Calculated properties

With r²SCAN+rVV10, we obtain for a short-circuited Mo(110)/wurtzite Ga0.67Sc0.33N(0001)/Mo(110) capacitor (8 cation planes thick, ordered alloy with zigzag chains of the rarer cation, bcc Mo strained to fit the film, single domain, at the interface that the polarization points away from) (remark: not checked against measurements; the electrode is strained by up to 5.2%; an interface reacted) a Sc(film)–Mo(electrode) contacts per unit interface area of 15.3 per nm², a shortest distance from a film scandium atom to an electrode molybdenum atom of 2.76 Å and an average Sc–Mo contact length (Sc in the film, Mo in the electrode) of 3.33 Å.

Calculations on a C atom (in C4H11O3P; bonded to 2 H and 2 C; C-C 1.53 Å) of reacted BuPO3H2 (bonded to the surface, from which Cl came loose) on Si(100)-(2×1), with one Cl on each dimer atom (coverage 0.42 per nm²) with r²SCAN ΔSCF on r²SCAN+rVV10 geometries (remark: not checked against measurements; other products may be lower) yield a core-level C 1s binding-energy shift (relative to C bonded to 2 H and 2 C in gaseous BuPO3H2, 1.52 and 1.53 Å from its heavy neighbours) of -0.10 eV, an initial-state part of the C 1s shift (relative to C bonded to 2 H and 2 C in gaseous BuPO3H2, 1.52 and 1.53 Å from its heavy neighbours) of 1.04 eV and a final-state (screening) part of the C 1s shift (relative to C bonded to 2 H and 2 C in gaseous BuPO3H2, 1.52 and 1.53 Å from its heavy neighbours) of -1.14 eV.